amorphous In-Ga-Zn oxide (In:Ga:Zn = 5:1:3), H atom (neighbours In at 1.85 Å (which has 5 O), In at 2.05 Å (5 O); nearest O at 2.83 and 2.91 Å) at an O vacancy holding one H (charge +1; as H on metal; the missing O was bonded to 3 In and 1 Zn; nearest metals In at 2.0 Å, In at 2.4 Å, In at 2.5 Å, Zn at 2.9 Å and In at 3.4 Å); DFT (r2SCAN) (remark: such values missed their lab check, which had only other elements; a learned potential made the glass; the structure isn't a minimum in HSE06); ²H quadrupole coupling C_Q (eQV_zz/h) 0.059 MHz; asymmetry parameter η of the electric field gradient tensor 0.13
reaction CoCp(CO)2(g) + 2 SiHCl3(g) + 1/2 H2(g) → CoSi(s) + SiCl4(g) + CpH(g) + 2 CO(g) + 2 HCl(g); optB88-vdW//rev-vdW-DF2 (remark: this method missed its lab check, putting depositions too far uphill); electronic energy of reaction 2.26 eV; Gibbs free energy change at 200 °C for gaseous reactants and products each at 1 bar 0.59 eV; Gibbs free energy change at 300 °C for gaseous reactants and products each at 1 bar 0.26 eV; Gibbs free energy change at 400 °C for gaseous reactants and products each at 1 bar -0.06 eV
loss of I⁻ from gaseous AlHI$_2$⁻ to give AlHI; ωB97M-V//ωB97X-D3(BJ) (remark: not checked against measurements); dissociation energy at 0 K 1.80 eV
interstitial H near the interface of monoclinic ZrO2(001) on amorphous SiO2, 0.9 Å into the amorphous SiO2 from interface 1, bonded to 1 O at charge +1, bonded to 1 Si at charge -1; hybrid DFT (HSE06) (remark: one site in one model; shallow levels aren't counted; includes a wider rearrangement of the stack; its depth differs with its charge); stable charge state with the Fermi level at the VBM of monoclinic ZrO$_2$ 1 e; thermodynamically stable charge q with E$_F$ at E$_C$ of monoclinic ZrO$_2$ -1 e
cyclo[CH(CH$_2$CH$_3$)CH$_2$CH$_2$CH$_2$CH$_2$]* + * → cyclo[C(CH$_2$CH$_3$)CH$_2$CH$_2$CH$_2$CH$_2$]* + H* over Ru(10$\bar{1}$1); RPBE//rev-vdW-DF2 (remark: not checked against measurements); reaction energy for separately adsorbed reactants and products 0.33 eV
Ru substituting for Al at the Σ3 (111)[1$\bar{1}$0] symmetric tilt grain boundary in NiAl with the CsCl structure, most stable site, solute coverage of 1 atom per 0.57 nm²; DFT (r2SCAN); shortest Ru-Ni distance from the solute 2.62 Å; shortest Ru-Al distance from the solute 2.86 Å; Bader charge of the Ru solute -0.51 e; local magnetic moment of the Ru solute from Hirshfeld analysis 0.00 Bohr magnetons; Ru solute Voronoi volume 13.6 Å3
two-atom system of uncharged Rh and Lu in free space, lowest-energy state found, with respect to the isolated atoms; scalar-relativistic LDA (remark: not checked against measurements); interaction energy at a separation of 0.35 Å 10599.5 eV; interaction energy at a separation of 0.4 Å 7234.1 eV; interaction energy at a separation of 0.45 Å 5039.7 eV; interaction energy at a separation of 0.5 Å 3527.6 eV; interaction energy at a separation of 0.6 Å 1853.5 eV; interaction energy at a separation of 0.7 Å 1045.0 eV
bond-cleaving attack of water, assisted by ethylenediamine (en), on the Si–N bond of the Si3N4 cluster model Si(NHSiH$_3$)$_2$F-NHSiH$_3$ in the aqueous phase, 3 additional explicit water molecules, 1 M etchant, associative mechanism; ωB97M-V/SMD//B3LYP-D4 (remark: this method missed its lab check; ωB97M-V's Si-N barriers are far below those from measured etch rates); overall free-energy barrier ΔG‡ (25 °C, largest climb from the reactants or any earlier minimum) 43.2 kJ mol⁻¹; log₁₀(k$_{TST}$/s⁻¹) per bond (25 °C, [etchant] = 1 M) 5.2; common logarithm of the per-bond second-order rate constant k$_2$ in L mol⁻¹ s⁻¹ (Eyring theory, 25 °C, infinite dilution) 5.2
the gas-phase dissociative ionization e⁻ + GeCl3(OEt) → GeCl2(OEt) + Cl⁺ + 2 e⁻; r²SCAN-D4//ωB97X-D3(BJ) (remark: not checked against measurements); thermodynamic energy threshold E$_{thr}$ at 0 K 16.81 eV
MnP-type NiSi (Pnma), Cd at the Ni position; RPBE (remark: not checked against measurements); P$_{min}$, lowest principal value of the elastic dipole tensor P$_{ij}$ (P > 0 for expansion) 11.1 eV; middle principal value of the elastic dipole tensor P$_{ij}$ (positive = expands the crystal) 14.9 eV; largest eigenvalue of the defect force-dipole tensor (positive when the defect expands the lattice) 15.0 eV
gas-phase dissociation GeMe3(vinyl) → GeMe2(vinyl) + CH3; r²SCAN-D4//ωB97X-D3(BJ) (remark: not checked against measurements); bond dissociation energy at 0 K 3.08 eV
gas-phase reaction SiCl(CH3)3 + Si(OH)2(OSiH3)2 → Si(CH3)3(OSi(OH)(OSiH3)2) + HCl, second reactant: a molecular model of a geminal silanol; surface modeled: silica; PBE0-D3(BJ)//ωB97X-D3(BJ) (remark: not checked against measurements); activation enthalpy at 298 K relative to the separated reactants on the singlet surface 97.1 kJ mol⁻¹
Mo (110), bare, reaction Hf(NMe2)4 → Hf(NMe2)3* + NMe2* (Hf(NMe2)4 = tetrakis(dimethylamido)hafnium) at a full inhibitor layer of butylphosphonic acid (bound by BuPO3H2 → PC4H10O3* + ½ H2; 5.9 per nm²), 1.54 nm² supercell; r²SCAN+rVV10 (remark: not checked against measurements; a structure isn't fully relaxed; a surface atom is drawn up, over an unknown barrier; an inhibitor lifts off the surface, over an unknown barrier; includes a rearrangement of the surface; its electronic state is in doubt; the inhibitors move aside, over an unknown barrier; the top may be a constrained point on the way into the layer); transition-state energy relative to the separated reactants 6.23 eV; ΔE‡ shift of the TS level by the inhibitor (inhibited − uninhibited, best site on each) 9.42 eV
amorphous In-Ga-Zn-O (In:Ga:Zn = 1:2:1), O atom (bonded to 1 In and 3 Zn; 2.67 Å from the defect) at interstitial H (charge -1; as H on metal; nearest metals Ga at 1.7 Å, In at 2.1 Å, In at 2.4 Å, Zn at 2.8 Å and In at 3.0 Å); HSE06 on r²SCAN geometries (remark: such values missed their lab check; a learned potential made the glass; usually not the lowest form at this charge; includes a lasting rearrangement of the glass); ¹⁷O quadrupolar coupling constant C_Q 1.74 MHz
perovskite BaTiO3 with 1 Zr for Ti in 8 formula units, stress-free, space group R3m, pseudocubic axes a ≤ b ≤ c, single domain at 0 K and fixed strain; DFT (PBEsol) (remark: the same calculation in r2SCAN+rVV10 missed its lab check; the cell is polar, so this may be a frozen ferroelectric's response); smallest principal static dielectric constant ε$_s$,min 32.5; second-largest principal static dielectric constant 51.1; static dielectric constant ε$_s$ (largest principal component) 51.1
the gas-phase ion-pair formation e⁻ + SbOF2 → SbF2⁺ + O⁻ + e⁻; r²SCAN-D4//ωB97X-D3(BJ) (remark: not checked against measurements); thermodynamic energy threshold E$_{thr}$ at 0 K 10.55 eV
Pca2₁ HfO$_2$ with 12.5% Ti on the cation sites, stress-free, one SQS (Hf$_{28}$Ti$_4$O$_{64}$), homogeneous switching, polar layers become spacers and spacers become polar; r²SCAN+rVV10 (remark: this method missed its lab check; real films switch at far lower fields); forward-switching intrinsic E$_c$, from the steepest gradient of the energy–polarization path 11.8 MV/cm; backward intrinsic coercive field (maximum-slope estimate from the switching path) 12.7 MV/cm
I-adsorbed Al(110) (θ = 6.7 I/nm², initially adsorbate-free surface), reaction I(g) → I(surface), 0.90 nm² surface cell; r²SCAN+rVV10 (remark: this method missed its lab check); average reaction energy from zero to this coverage -2.68 eV
reaction SiCl* → Cl* + Si* on Si-terminated TaSi$_2$(10$\bar{1}$2); harmonic transition-state theory on r²SCAN+rVV10//rev-vdW-DF2 (remark: the same calculation in rev-vdW-DF2 missed its lab check on barriers; DFT didn't follow the whole path); log10(k$_1$/s⁻¹), forward step, T = 200 °C 3.5; log10(k$_1$/s⁻¹), forward step, T = 300 °C 5.0; log10(k$_1$/s⁻¹), forward step, T = 400 °C 6.1; common logarithm of the rate constant of the back reaction in s⁻¹ per site, at 300 °C and unit coverages 4.5
Ge-Ge bond oxidation by HO$_2$⁻ in water (Ge cluster model GeHF$_2$-GeH$_3$), 1 M etchant, +3 explicit H2O, multi-step oxidation; ωB97M-V/SMD//B3LYP-D4 (remark: this method missed its lab check); ΔG of the reactant complex vs. separated reactants (25 °C) 20.5 kJ mol⁻¹; G(adduct intermediate) − G(separated reactants) at 25 °C -29.6 kJ mol⁻¹; Gibbs energy ΔG of the post-reactive complex relative to the reactants at infinite separation (25 °C) -426.0 kJ mol⁻¹
a-InGaZnO$_4$ (low density, 5.24 g/cc), O atom (bonded to 2 In, 1 Ga and 1 Zn; to 1 In, 1 Ga and 1 Zn without the defect; 2.62 Å from the defect) at interstitial H (charge -1; as H on metal; nearest metals Ga at 1.5 Å, Ga at 2.8 Å, Zn at 3.0 Å, Ga at 3.1 Å and Zn at 3.7 Å); HSE06 on r²SCAN geometries (remark: such values missed their lab check; a learned potential made the glass; usually not the lowest form at this charge); ¹⁷O quadrupolar coupling constant C_Q 0.91 MHz
wurtzite CdSe, W interstitial defect, chemical potentials referenced to the elemental phases; rev-vdW-DF2 with HSE06 band edges (remark: a lower state may be missing; an unsure finite-size correction; not checked against measurements); E$_{form}$ (E$_F$ at midgap) 4.15 eV; energetically most favorable charge state, Fermi level halfway between VBM and CBM 3 e
amorphous MoO$_3$ slab with a surface OH density of 4.1 per nm², modeling the native oxide on molybdenum, reaction Hacac → acac* + H* (by O-H scission; Hacac = acetylacetone (enol)), 1.46 nm² supercell; ωB97M-V//r²SCAN+rVV10 (remark: r2SCAN+rVV10 missed its lab check on barriers; one patch of a glass that a learned potential made); transition-state energy relative to the separated reactants -0.49 eV
SiCl$_2$* → SiCl* + Cl* on Cu(111); RPBE//rev-vdW-DF2; activation barrier relative to the adsorbed reactant 0.49 eV; transition-state energy referenced to the vapor-phase reactant -0.70 eV